reaction Rh(C2H4)2(Cp)* → Rh(C2H4)2* + (Cp)* on Rh(111) precovered with 3.8 NH per nm², surface cell area 1.57 nm² by rev-vdW-DF2 (remark: this method missed its lab check on clean surfaces' barriers; the clean surface's value is doubtful; only an estimate, as no saddle converged) => energy of the transition state less that on the clean surface, both relative to the gas 0.93 eV
the reaction HCOOH* → CHOH* + O* on Ir(111) precovered with 1.9 (EtCp) per nm², 1.61 nm² cell by optB88-vdW//rev-vdW-DF2 (remark: the same calculation in rev-vdW-DF2 missed its lab check on clean surfaces' barriers; it binds differently on the clean surface; the clean surface's cell may differ in width) => energy of the transition state less that on the clean surface, both relative to the gas 0.00 eV
bond scission HCOOH(a) → CHOH(a) + O(a) on Ru(10-15) with an ethylbenzene adlayer of 1.8 molecules/nm², 1.69 nm² cell, PhEt: ethylbenzene by RPBE//rev-vdW-DF2 (remark: the clean surface was searched harder than the layer; the clean surface's cell may differ in width) => energy of the transition state less that on the clean surface, both relative to the gas 0.25 eV
loss of one H atom from adsorbed N2H4 to the Mo(110) surface, leaving NH2NH* and H*, at a (CH3)3CN precoverage of 2.9 per nm², lateral cell area: 1.75 nm² by rev-vdW-DF2 (remark: this method missed its lab check on clean surfaces' barriers; the clean surface's cell may differ in width) => energy of the transition state less that on the clean surface, both relative to the gas 0.52 eV